GeTe(11-20) (R3m) on LiCl(100) (Fm-3m) was studied in r²SCAN+rVV10 with HSE06 band edges, where its ΔEv (GeTe relative to LiCl) equals 3.34 eV and its ΔEc (GeTe relative to LiCl) equals -3.85 eV.
a-Al₂O₃ with a crystalline HfAlC₂ metal gate, with 7 O/nm² at the interface was studied in r²SCAN with HSE06 band edges (remark: a learned potential made the glass; doubtful), where its ΦBp equals 3.362 eV.
Cu(111) on SiC(10−10) (4H structure) was studied in r²SCAN+rVV10 (remark: this method failed its lab check), where its reversible work per unit area to separate the interface into two free surfaces equals 2.81 J m-2, its adhesion work (no more than twice the surface energy of the metal) equals 2.81 J m-2 and its contact angle equals 59 °. Measurements on Cu on SiC find a work of adhesion of 0.344 J/m² (ceramic, 1408 K, liquid metal, SiC hot-pressed with small B4C addition).
Au(111) on VN(001) (rock salt structure) was studied in r²SCAN+rVV10, where its reversible work per unit area to separate the interface into two free surfaces equals 1.48 J m-2, its adhesion work (no more than twice the surface energy of the metal) equals 1.48 J m-2, its contact angle equals 78 ° and its interface distance d_int equals 2.49 Å.
BeTe(110) covered by YSn₃ was studied in r²SCAN with HSE06 band edges (remark: this method failed its lab check), where its ΦBn equals 1.53 eV and its ΦBp equals 0.88 eV.
BaNiO₃(10-10) (P6₃/mmc) with a Ti(10-10) (P6₃/mmc) overlayer was studied in r²SCAN+rVV10, where its minimum distance across the interface d_min equals 1.84 Å and its interface dipole potential equals 1.52 eV.
the junction between In₀.₁₂₅Al₀.₀₆₂₅Ga₀.₈₁₂₅Sb and In₀.₈₇₅Al₀.₀₆₂₅Ga₀.₀₆₂₅As on GaSb(001) was studied in HSE06 + spin-orbit coupling, where its ΔEc (In₀.₈₇₅Al₀.₀₆₂₅Ga₀.₀₆₂₅As relative to In₀.₁₂₅Al₀.₀₆₂₅Ga₀.₈₁₂₅Sb) equals -0.802 eV, its ΔEv (In₀.₁₂₅Al₀.₀₆₂₅Ga₀.₈₁₂₅Sb relative to In₀.₈₇₅Al₀.₀₆₂₅Ga₀.₀₆₂₅As) equals 0.595 eV, its theoretical energy gap of In₀.₁₂₅Al₀.₀₆₂₅Ga₀.₈₁₂₅Sb equals 0.539 eV and its theoretical energy gap of In₀.₈₇₅Al₀.₀₆₂₅Ga₀.₀₆₂₅As equals 0.332 eV.
a-ZrO₂ with a crystalline IrPt metal gate, with 7 O/nm² at the interface was studied in r²SCAN (remark: a learned potential made the glass), where its work function of the separated electrode equals 6.744 eV and its unrelaxed work of separation equals 1.984 J m-2.